First-principles data

1. distorted cubic TaN(100), bare, bis(ethylbenzene)molybdenum adsorbed, supercell area of 1.54 nm²: transition-state theory on optB88-vdW//r²SCAN+rVV10 (remark: not checked against measurements; a structure isn't fully relaxed; its electronic state is in doubt; the adsorbed molecule has a nearly broken bond; the ideal slab's distortion is peculiar to this cell) Arrhenius Ea for molecular desorption at 250 °C 1.44 eV, log10(k_des/s⁻¹) for molecular desorption at 150 °C 2.0, log10(k_des/s⁻¹) for molecular desorption at 250 °C 5.3, log10(k_des/s⁻¹) for molecular desorption at 350 °C 7.5, log10(k_des/s⁻¹) for molecular desorption at 450 °C 9.0
2. hydroxylated monoclinic ZrO2(-111), with 4.5 bridging OH per nm², carrying the product of O-H* + Mo(NtBu)2(NMe2)2 → O-Mo(NtBu)2(NMe2)* + HNMe2, reaction Mo(NtBu)2(NMe2)* + H2 → MoH(NtBu)(NHtBu)(NMe2)*, 1.33 nm² slab cell, gas phase at 10 Pa: transition-state theory on r²SCAN+rVV10 (remark: not checked against measurements; with estimated vibrations) base-10 logarithm of the Arrhenius A factor for reaction from the adsorbed precursor state in s⁻¹ at 250 °C 10.4, common logarithm of the forward reaction rate coefficient (per second, from the adsorbed state) at 250 °C -5.8
3. Ge(100)-(2×1), with one H on each dimer atom, reaction AsH3 → AsH2* + H*, 1.28 nm² cell: rev-vdW-DF2//r²SCAN+rVV10 (remark: not checked against measurements) ΔE_rxn (separated reactants → adsorbed products) 0.38 eV
4. amorphous HfO2 with 6.7 OH/nm², reaction [C4H9S]* + Y(MeCp)3 → MeCp* + [C4H9S]Y(MeCp)2 (Y(MeCp)3 = tris(methylcyclopentadienyl)yttrium) at a full inhibitor layer of butanethiol (bound by BuSH + OH* → C4H9S* + H2O; 3.3 per nm²), less one molecule per cell,, supercell area of 1.19 nm²: optB88-vdW//r²SCAN+rVV10 (remark: not checked against measurements; one patch of a glass that a learned potential made; the separated products may be too high) overall reaction energy, separated reactants to separated products 1.80 eV